1. MnPdNiGa in I-4m2, #119, (100) facet, 7.6 Å thick layer: DFT-HSE06 net spin moment 1.2 μB/atom
2. Co2Pt3Cu7 in Cmmm: DFT-r2SCAN net spin moment 0.4 μB/atom
3. Ir8Rh, (100) film, about 8 Å thick ({110} on the underlying cubic axes), with Ni for the outermost Ir: DFT-HSE06 net spin moment 0.3 μB/atom
4. ErCuPb in P63mc, #186: DFT-HSE06 net spin moment 1.0 μB/atom
5. NiV2O6 in C2/c, (001) surface, 8.0 Å film: DFT-r2SCAN net spin moment 0.2 μB/atom
6. CrRh2, thin film exposing the (10-10) face, ≈12 Å thick, Rh → Ru substitution at the outermost Rh sites: DFT-PBEsol net spin moment 0.2 μB/atom
7. Fe7Ni2 in P-3m1, #164, (0001) facet, 7.3 Å thick layer: DFT-PBEsol net spin moment 2.2 μB/atom
8. Fe2Nb2O7 in C2/m, #12, (110) facet, 10.0 Å thick layer: MVS net spin moment 0.7 μB/atom
9. NbFeGe in Pnma, #62, (001) facet, 10.5 Å thick layer: PBEsol+SOC net spin moment 0.7 μB/atom
10. Co2PdNi in P-6m2, (11-20) surface, 7.7 Å film: DFT (LDA) net spin moment 1.1 μB/atom
11. Ir2MnTe6 in C2/m, #12, (010) facet, 5.9 Å thick layer: HSEsol net spin moment 0.4 μB/atom
12. Cu4MnTe3Se in Cm, #8: DFT-r2SCAN net spin moment 0.4 μB/atom
13. MoRu2Co in P-6m2, #187, (11-20) facet, 5.4 Å thick layer: r²SCAN+rVV10 net spin moment 0.9 μB/atom
14. V2Au3 in P4/nmm, (110) surface, 4.6 Å film: DFT-r2SCAN (remark: not the ground state; doubtful: the cells may be in different spin or electronic states, so their differences needn't come from the stated change) net spin moment 0.7 μB/atom
15. GdCoSi3 in Fmm2, #42: DFT-HSE06 net spin moment 1.4 μB/atom
16. SrVO3 in P21/m, #11, (010) facet, 4.0 Å thick layer: DFT-PBEsol net spin moment 0.2 μB/atom
17. CoPd4Pt4 in Cm, #8: DFT-r2SCAN net spin moment 0.5 μB/atom
18. Mg2MnSe3 in Imm2, #44, (100) facet, 4.2 Å thick layer: DFT (LDA) (remark: not the ground state) net spin moment 0.8 μB/atom
19. VSn2S4Se2 in C2/m, sheet, 1 layer: rev-vdW-DF2 net spin moment 0.1 μB/atom
20. Nb2MoCo in Fm-3m, #225, (110) facet, 8.8 Å thick layer: DFT-PBEsol net spin moment 0.1 μB/atom
21. perovskite YRuO3, (001) facet, 7.7 Å thick layer: DFT-r2SCAN net spin moment 0.5 μB/atom
22. Sr3MnNi2O9 in P-3m1: DFT-HSE06 net spin moment 0.2 μB/atom
23. CrNi5 in P4/mmm, #123, (110) facet, 6.9 Å thick layer: TM (remark: doubtful) net spin moment 0.5 μB/atom
24. Fe4Pt3Cu2 in C2/m: BEEF-vdW net spin moment 1.4 μB/atom